First-principles data

- MgAl₃ (space group Fmmm): r²SCAN+rVV10+SOC volume 17.3 Å³/atom
- Hf₂Ti₂CN₃ (space group P4mm): HSE06 volume 10.8 Å³/atom
- Mg₂Y₃In (space group P3̄m1): r²SCAN-L volume 26.6 Å³/atom
- AgZn₂I₅ (space group P1), external pressure of 3 GPa: r²SCAN+D3(BJ)-ATM volume 31.2 Å³/atom